Simulation summary

Co on In's site in bixbyite In2O3 (space group Ia-3) (on the In site with 6 O neighbours at a mean 2.18 Å, net spin 3 μB at charge +1 and 4 μB at charge 0, in a metastable form at charge +1) was studied in HISS (remark: this method missed its lab check), where its E(0/+1) - E_VBM equals 0.59 eV and its E_CBM - E(0/+1) equals 2.96 eV. Substitutional gold on the yttrium site in YAl3N4 (space group Cm, no. 8) (alloy with an ordered atomic arrangement) was studied in HSE (remark: spin-orbit coupling matters here, and is left out; less sure for a partly filled d or f shell; the host's gap may be too narrow), where its E(0/+2) - E_VBM equals 1.12 eV, its E_CBM - E(0/+2) equals 2.61 eV, its E(-1/0) - E_VBM equals 1.57 eV, its E_CBM - E(-1/0) equals 2.16 eV, its E(-2/-1) - E_VBM equals 2.38 eV and its E_CBM - E(-2/-1) equals 1.35 eV. Substitutional titanium on the aluminum site in zinc-blende aluminum arsenide (space group F-43m, no. 216) (N↑ − N↓ equivalent to 1 μB at q = 0 and 2 μB at q = -1) was studied in HISS (remark: this method missed its lab check), where its E(-1/0) - E_VBM equals 1.72 eV and its E_CBM - E(-1/0) equals 0.65 eV. Tc on Si's site in alpha-quartz SiO2 (space group P3221) (net spin 3 μB at charge -2 and 4 μB at charge -3, in a metastable form at charge -2) was studied in DD-r²SCAN (remark: an unsure charge correction), where its E(-3/-2) - E_VBM equals 8.78 eV and its E_CBM - E(-3/-2) equals 1.80 eV. A defect pair of a gold substitutional and a sulfur substitutional in diamond cubic silicon (N↑ − N↓ equivalent to 1 μB at q = 0 and 0 μB at q = -1) was studied in r²SCAN (remark: this method missed its lab check), where its E(-1/0) - E_VBM equals 0.77 eV and its E_CBM - E(-1/0) equals 0.00 eV. Within HSE, substitutional bromine on the nitrogen site in c-boron nitride (remark: a charge may not be stable; the host's gap may be too narrow) is found to have an E(-1/0) - E_VBM of 5.66 eV, an E_CBM - E(-1/0) of 0.13 eV, an E(-2/-1) - E_VBM of 5.73 eV and an E_CBM - E(-2/-1) of 0.06 eV. Within r²SCAN, a defect pair of substitutional strontium on the lanthanum site and a hydrogen interstitial in rhombohedral perovskite lanthanum aluminate (minimum-energy configuration at every charge state) (remark: the pair may not be bound; not checked against measurements) is found to have an E(-2/0) - E_VBM of 3.63 eV. Substitutional strontium on the hafnium site in HZO (HfZrO4) (space group Pc, no. 7) (N↑ − N↓ equivalent to 1 μB at q = -1 and 0 μB at q = -2) was studied in DD-r²SCAN (remark: one charge is never the lowest (negative U)), where its E(-2/-1) - E_VBM equals 1.40 eV and its E_CBM - E(-2/-1) equals 4.93 eV.